DFT results

At the r2SCAN+rVV10 level, a shorted capacitor of tetragonal (P4mm) BaTiO3 (001) between RuO2-ended SrRuO3(001) electrodes (25 cation planes thick, ending in BaO, cubic perovskite SrRuO3 strained to fit the film, abrupt single-domain model, planes counted from the interface that the polarization points away from) (remark: not checked against measurements) shows a local cation–anion polar displacement normal to the interface at cation plane 7 of 0.09 Å, a local cation–anion polar displacement normal to the interface at cation plane 8 of 0.11 Å, a local cation–anion polar displacement normal to the interface at cation plane 9 of 0.09 Å, a local cation–anion polar displacement normal to the interface at cation plane 10 of 0.11 Å, a local cation–anion polar displacement normal to the interface at cation plane 11 of 0.09 Å and a local cation–anion polar displacement normal to the interface at cation plane 12 of 0.11 Å. At the r2SCAN+rVV10 level, tetragonal (P4mm) PbTiO3(001) sandwiched between short-circuited Pt(001) electrodes (13 cation planes thick, ending in TiO2, fcc Pt strained to fit the film, abrupt single-domain model, planes counted from the interface that the polarization points away from) (remark: not checked against measurements) shows a local cation–anion polar displacement normal to the interface at cation plane 7 of 0.31 Å, a local cation–anion polar displacement normal to the interface at cation plane 8 of 0.41 Å, a local cation–anion polar displacement normal to the interface at cation plane 9 of 0.31 Å, a local cation–anion polar displacement normal to the interface at cation plane 10 of 0.41 Å, a local cation–anion polar displacement normal to the interface at cation plane 11 of 0.31 Å and a local cation–anion polar displacement normal to the interface at cation plane 12 of 0.36 Å.